Calculated properties

According to WC, TiSnS4 (space group I-4) (1:1 superlattice) has a hole mass (harmonic mean over directions) of 0.892 m_e. According to r²SCAN+D3(BJ), SiGeSe2S2 (space group P21) (2 + 2 superlattice) has a hole mass (harmonic mean over directions) of 0.637 m_e. At the DFT-r2SCAN level, orthorhombic perovskite potassium niobate (remark: doubtful) shows a hole mass (harmonic mean over directions) of 1.615 m_e. According to DFT-HSE06, delafossite AgScO2 has a hole mass (harmonic mean over directions) of 0.716 m_e. At the DFT-PBEsol level, Bi2TaNbO8 (space group P-1) (2:2 superlattice) shows a hole mass (harmonic mean over directions) of 0.881 m_e. At the DFT-PBEsol level, MgCdZnHgSe4 (space group Pm) (2:2 superlattice) (remark: doubtful) shows a hole mass (harmonic mean over directions) of 0.186 m_e. At the DFT-PBEsol level, Ca2SiGeO6 (space group R-3m) (2 + 2 superlattice) shows a hole mass (harmonic mean over directions) of 0.884 m_e, a shear modulus (Hill average) of 140.6 GPa, a Young's modulus (Hill average) of 345.1 GPa, a Poisson's ratio (Hill average) of 0.227, a longitudinal speed of sound in a polycrystal of 9.200 km/s and a transverse speed of sound in a polycrystal of 5.469 km/s. At the DFT-PBEsol level, SnGeSeTe (space group R3m) (remark: doubtful) shows a hole mass (harmonic mean over directions) of 0.185 m_e. At the DFT-PBEsol level, cubic perovskite barium zirconate (remark: doubtful) shows a hole mass (harmonic mean over directions) of 1.216 m_e. At the GLLB-SC level, Hg2Mg4S2Te3Se (space group Cm) shows a hole mass (harmonic mean over directions) of 0.265 m_e. At the DFT-PBEsol level, Cu2C2N2SeS (space group Pm) (1 + 1 superlattice) shows a hole mass (harmonic mean over directions) of 0.560 m_e, a shear modulus (Hill average) of 16.38 GPa, a Young's modulus (Hill average) of 44.47 GPa, a Poisson's ratio (Hill average) of 0.358, a longitudinal speed of sound in a polycrystal of 4.678 km/s and a transverse speed of sound in a polycrystal of 2.201 km/s. According to AK13, MoWN4 (space group P-6m2) (1:1 superlattice) has a hole mass (harmonic mean over directions) of 0.451 m_e. According to DFT (LDA), NaSrSb (space group F-43m) (remark: doubtful) has a hole mass (harmonic mean over directions) of 3.481 m_e. At the DFT-PBEsol level, Rb2SrCaAs2 (space group P-4m2) shows a hole mass (harmonic mean over directions) of 0.933 m_e, a shear modulus (Hill average) of 9.33 GPa, a Young's modulus (Hill average) of 24.35 GPa, an elastic constant C11 of 40.63 GPa, an elastic constant C12 of 5.10 GPa and an elastic constant C13 of 15.32 GPa. At the TASK level, RbLaS2 (space group R-3m) (remark: doubtful) shows a hole mass (harmonic mean over directions) of 0.938 m_e. According to WC, CeSnO4 (space group P4/mmm) (1:1 superlattice) (remark: doubtful) has a hole mass (harmonic mean over directions) of 1.341 m_e. According to MVS, CrVO4-type indium vanadate (remark: doubtful) has a hole mass (harmonic mean over directions) of 1.444 m_e. At the DFT-PBEsol level, Zn4SSe3 (space group I-42m) shows a hole mass (harmonic mean over directions) of 0.251 m_e. According to DFT-r2SCAN, GeHfO3 (space group R3m) has a hole mass (harmonic mean over directions) of 1.480 m_e. According to DFT-HSE06, MgCdSe2 (space group I-42d) has a hole mass (harmonic mean over directions) of 0.418 m_e. According to DFT-r2SCAN, CsAgCdSe2 (space group I-4m2) has a hole mass (harmonic mean over directions) of 0.580 m_e. At the DFT-PBEsol level, RbAlS2 (space group Ama2) (remark: doubtful) shows a hole mass (harmonic mean over directions) of 2.225 m_e. At the DFT (LDA) level, NaAlTe2 (space group P-3m1) shows a hole mass (harmonic mean over directions) of 0.368 m_e. At the DFT-r2SCAN level, ZrTiSi2O8 (space group Pmma) (2 + 2 superlattice) shows a hole mass (harmonic mean over directions) of 2.140 m_e.